Computed values

magnesium metagermanate (MgGeO3) in R-3, R-3-type order, 62% pairs of dissimilar atoms; rigid-ion Morse (force field); energy per atom referenced to the R-3-ordered phase with 25% unlike pairs: 157.2 meV per atom
NiGeO3 in R32, R32-type order, 75% pairs of dissimilar atoms; r2SCAN+rVV10 (remark: doubtful: it includes the strain energy of another functional's geometry); energy per atom referenced to the R-3-ordered phase with 25% unlike pairs: 34.44 meV per atom
MgTiO3 in R32, R32 order with 75% unlike pairs; DFT-r2SCAN; energy per atom referenced to the R-3-ordered phase with 25% unlike pairs: 53.14 meV per atom
zinc metatitanate (ZnTiO3) in R-3, R-3-type order, 38% pairs of dissimilar atoms; DFT-r2SCAN; energy per atom referenced to the R-3-ordered phase with 25% unlike pairs: 31.07 meV per atom
nickel(II) titanate (NiTiO3) in R-3, R-3-type order, 62% pairs of dissimilar atoms; rigid-ion Morse (force field) (remark: not the ground state); energy per atom referenced to the R-3-ordered phase with 25% unlike pairs: 97.58 meV per atom